First-principles data

| compound | symmetry | case | theory | remark | result |
|---|---|---|---|---|---|
| alpha-GaN | - | H_i, defect charge +1, conc. 1E20 cm-3, w/o free-carrier scattering, directional avg. | PBEsol (partly with r2SCAN force constants) + T-matrix and Boltzmann transport | the same calculation in r2SCAN missed its lab check on dopants that give free carriers; the defect's scattering is probably a little low; rough, as an atom is too loosely held to be harmonic | lattice thermal conductivity at 300 K (with only the defect's force-constant change, as if it had no mass) 90.7 W/(m K) |
| α-Al2O3 | R-3c | Cr on Al's site, neutral, 3 unpaired electrons, 1e20 defects/cm³, averaged over directions | r2SCAN + T-matrix and Boltzmann transport | this method missed its lab check; leaves out scattering by the defect's spin or reorientation | lattice thermal conductivity at 300 K (free paths limited by boundaries to 20 nm) 12.7 W/(m K); lattice thermal conductivity at 300 K (free paths limited by boundaries to 100 nm) 21.2 W/(m K); lattice thermal conductivity at 300 K (free paths limited by boundaries to 1000 nm) 31.4 W/(m K) |
| cubic diamond (C) | - | Sb_C, charge state q = 0, spin S = 1/2, defect density 1×10²⁰ cm⁻³ | r2SCAN + T-matrix and Boltzmann transport | this method missed its lab check; leaves out scattering by the defect's spin or reorientation; rough, as its electronic state depends on the k-points; the force constants are rough; sensitive to a small gap between the defect's levels | lattice thermal conductivity at 300 K (free paths limited by boundaries to 20 nm) 58.6 W/(m K); lattice thermal conductivity at 300 K (free paths limited by boundaries to 100 nm) 145 W/(m K); lattice thermal conductivity at 300 K (free paths limited by boundaries to 1000 nm) 244 W/(m K) |
| MgO | Fm-3m | Au on Mg's site, charge +1, 2 unpaired electrons, no free-carrier scattering, 1e20 defects/cm³ | PBEsol (partly with r2SCAN force constants) + T-matrix and Boltzmann transport | the same calculation in r2SCAN missed its lab check on dopants that give free carriers; the defect's scattering is probably a little low; leaves out scattering by the defect's spin or reorientation | lattice thermal conductivity at 300 K (free paths limited by boundaries to 20 nm) 16.8 W/(m K); lattice thermal conductivity at 300 K (free paths limited by boundaries to 100 nm) 25.0 W/(m K); lattice thermal conductivity at 300 K (free paths limited by boundaries to 1000 nm) 31.2 W/(m K) |
| 3C-SiC | F-43m, no. 216 | Ta_i, defects of charge +3, ignoring scattering from mobile carriers | PBEsol (partly with r2SCAN force constants) + T-matrix and Boltzmann transport | the same calculation in r2SCAN missed its lab check on dopants that give free carriers; the defect's scattering is probably a little low; may not be converged in the phonon mesh; from a small supercell, whose images affect the defect strongly; rough, as a distortion around the defect is nearly unstable | lattice thermal conductivity at 300 K (1e17 defects/cm³) 476 W/(m K); lattice thermal conductivity at 300 K (1e18 defects/cm³) 434 W/(m K); lattice thermal conductivity at 300 K (1e19 defects/cm³) 287 W/(m K); lattice thermal conductivity at 300 K (1e20 defects/cm³) 102 W/(m K) |
| cubic GaP | - | Sb_P, charge-neutral | PBEsol (partly with r2SCAN force constants) + T-matrix and Boltzmann transport | the same calculation in r2SCAN missed its lab check | lattice thermal conductivity at 300 K (1e17 defects/cm³) 96.2 W/(m K); lattice thermal conductivity at 300 K (1e18 defects/cm³) 90.5 W/(m K); lattice thermal conductivity at 300 K (1e19 defects/cm³) 68.8 W/(m K); lattice thermal conductivity at 300 K (1e20 defects/cm³) 38.9 W/(m K); lattice thermal conductivity at 300 K (1e21 defects/cm³) 17.0 W/(m K) |
| ZnInGaO4 | R3m | P on Zn's site, ordered model, charge +3, no free-carrier scattering, averaged over directions | PBEsol (partly with r2SCAN force constants) + T-matrix and Boltzmann transport | the same calculation in r2SCAN missed its lab check on dopants that give free carriers; the defect's scattering is probably a little low; the real, disordered material conducts heat much less well | lattice thermal conductivity at 300 K (1e17 defects/cm³) 23.2 W/(m K); lattice thermal conductivity at 300 K (1e18 defects/cm³) 23.1 W/(m K); lattice thermal conductivity at 300 K (1e19 defects/cm³) 21.8 W/(m K); lattice thermal conductivity at 300 K (1e20 defects/cm³) 16.2 W/(m K); lattice thermal conductivity at 300 K (1e21 defects/cm³) 8.31 W/(m K) |
| monoclinic Ga2O3 | - | O vacancy, threefold-coordinated O site (two octahedral Ga neighbors), neutral charge state, defect concentration 1×10²⁰ cm⁻³, lattice parameters b < c < a | r2SCAN + T-matrix and Boltzmann transport | this method missed its lab check; a lower structure may have been missed; this charge state may not be the stable one | lattice thermal conductivity at 300 K (along a) 11.5 W/(m K); lattice thermal conductivity at 300 K (along b) 18.2 W/(m K); lattice thermal conductivity at 300 K (perpendicular to a and b) 15.1 W/(m K) |
| wurtzite AlN | - | K_Al, charge -2, defect conc. 1E20 cm-3, w/o free-carrier scattering | PBEsol (partly with r2SCAN force constants) + T-matrix and Boltzmann transport | the same calculation in r2SCAN missed its lab check on dopants that give free carriers; the defect's scattering is probably a little low | lattice thermal conductivity at 300 K (perpendicular to c) 111 W/(m K); lattice thermal conductivity at 300 K (along c) 112 W/(m K) |
| BN | F-43m | Si on N's site, charge +2, 3 unpaired electrons, no free-carrier scattering | r2SCAN + T-matrix and Boltzmann transport | this method missed its lab check on dopants that give free carriers; the defect's scattering is probably a little low; leaves out scattering by the defect's spin or reorientation | lattice thermal conductivity at 300 K (1e17 defects/cm³) 812 W/(m K); lattice thermal conductivity at 300 K (1e18 defects/cm³) 793 W/(m K); lattice thermal conductivity at 300 K (1e19 defects/cm³) 683 W/(m K); lattice thermal conductivity at 300 K (1e20 defects/cm³) 405 W/(m K); lattice thermal conductivity at 300 K (1e21 defects/cm³) 170 W/(m K) |
| wurtzite ZnO | P63mc | vacancy on O's site, charge +2, no free-carrier scattering, averaged over directions | PBEsol (partly with r2SCAN force constants) + T-matrix and Boltzmann transport | the same calculation in r2SCAN missed its lab check on dopants that give free carriers; the defect's scattering is probably a little low; a lower structure may have been missed; this charge state may not be the stable one | lattice thermal conductivity at 300 K (1e17 defects/cm³) 46.3 W/(m K); lattice thermal conductivity at 300 K (1e18 defects/cm³) 45.6 W/(m K); lattice thermal conductivity at 300 K (1e19 defects/cm³) 41.0 W/(m K); lattice thermal conductivity at 300 K (1e20 defects/cm³) 26.6 W/(m K); lattice thermal conductivity at 300 K (1e21 defects/cm³) 10.4 W/(m K) |
| β-Si3N4 | - | C_N, N(2c) site on the threefold axis, neutral, 1 unpaired electron, defect concentration 1 × 10²⁰ cm⁻³, directionally averaged | PBEsol (partly with r2SCAN force constants) + T-matrix and Boltzmann transport | the same calculation in r2SCAN missed its lab check; leaves out scattering by the defect's spin or reorientation; this method makes the pure crystal's conductivity far too high | lattice thermal conductivity at 300 K (free paths limited by boundaries to 20 nm) 21.6 W/(m K); lattice thermal conductivity at 300 K (free paths limited by boundaries to 100 nm) 51.6 W/(m K); lattice thermal conductivity at 300 K (free paths limited by boundaries to 1000 nm) 102 W/(m K) |